Computed values

Task: estimate the PBE0-D3(BJ) on r²SCAN+rVV10 geometries result for the reaction Si-O + H2 → Si-H + H-O of one molecule with one Si-O bond in a-Zn2SiO4 (single site chosen for a low-energy product: bond length 1.65 Å, Si under attack bound to 4 O, departing O bound to 1 Si and 2 Zn with angles of 91° and 111° to that bond) (remark: a learned potential made the glass).
Answer: calculated Γ-point band gap of the cell before the molecule is introduced 4.85 eV and calculated Γ-point electronic gap of the cell in the initial state (molecule in place, not yet reacted) 4.91 eV

Task: estimate the r²SCAN+rVV10 result for the reaction Al-N + H2 → Al-H + H-N of one molecule with one Al-N bond in a-Al3O3N (r(Al–N) = 1.93 Å, one bond chosen for a low product energy, attacked AlO_2N_2, leaving NAl_4, angles to the bond 100°, 107°, 107°) (remark: a learned potential made the glass).
Answer: calculated Γ-point band gap of the cell before the molecule is introduced 3.90 eV, calculated Γ-point electronic gap of the cell in the initial state (molecule in place, not yet reacted) 3.96 eV, calculated E_LUMO − E_HOMO at Γ for the TS cell 3.67 eV and calculated Γ-point electronic gap of the cell in the reaction's final state 4.16 eV